hexagonal Pd2Ge, Bi substitutional on Ge (site 1 of 2), x_Bi = 16.7%
functional: DFT-HSE06
density of electronic states g(E) within roughly 0.4 eV on either side of the Fermi level: 0.155 states/eV per atom

NbCu3S2Te2 (Cmm2, orthorhombic)
functional: SCAN+rVV10
calculated largest eigenvalue gap in the neighborhood of the Fermi level: 1.132 eV
calculated HOMO-LUMO gap: 1.132 eV

ZnRh2La2 (C2/c, monoclinic), (001) surface, thickness t = 11.5 Å
functional: rVV10
density of electronic states g(E) within roughly 0.2 eV on either side of the Fermi level: 0.667 states/eV per atom

ordered In0.2Ga0.8Sb (Imm2, orthorhombic)
functional: DFT-r2SCAN
formation energy from the elements: -0.2 eV atom⁻¹

InGa3Te2Se2 (R3m), neutral In vacancy, 32-atom cell
functional: r²SCAN+D3(BJ)
average outward relaxation of the first-neighbor shell around the defect: -0.082 Å
displacement d_max of the most displaced host atom: 0.638 Å

rhombohedral NiLaO3, Hf substitutional on La, 1 out of 8
functional: PBEsol+DMFT
remark: doubtful: the result may owe much to the strain of another method's geometry
maximum dynamically screened moment of a d shell in the paramagnetic state: 1.516 Bohr magnetons
largest instantaneous d-shell magnetic moment: 1.702 Bohr magnetons

Mg2SeI2, S substitutional on Se in a sheet, 1 out of 7
functional: WC
remark: doubtful: it includes the strain energy of another functional's geometry
substitution energy E_sub: -0.2 eV

InSc2N3 (Pmmn, orthorhombic), (010) surface, thickness t = 6.8 Å
functional: r²SCAN+SOC
ionization potential (IP): 4.0 eV